When the initial uptake of HfCl4 after the inhibitor acetic acid (100 Pa; a full layer wherever it stays) on bare Cu(111) versus β-Si3N4(0001) with 6.0 OH and 6.0 NH per nm² (precursor at 10 Pa) is calculated with transition-state theory on r2SCAN+rVV10 (no better than guessing on published processes) (remark: this method missed its lab check on sticking probabilities; first steps on ideal surfaces, not a film's selectivity; the limits are for a further step that takes 1 s or no time; the slab has a lower form; this approach missed its lab check on selectivity; uptake on Cu(111) is rough; uptake on hydroxylated Si3N4 may be too low), the lower-bound estimate of the decadic logarithm of the uptake-rate ratio of Cu(111) to hydroxylated Si₃N₄ at 150 °C is 0.0, the lower-bound estimate of the decadic logarithm of the uptake-rate ratio of Cu(111) to hydroxylated Si₃N₄ at 250 °C is 0.0, the upper end of the estimated range of log10 of the Cu(111) versus hydroxylated Si₃N₄ uptake-rate ratio at 150 °C is 6.8 and the upper end of the estimated range of log10 of the Cu(111) versus hydroxylated Si₃N₄ uptake-rate ratio at 250 °C is 6.5.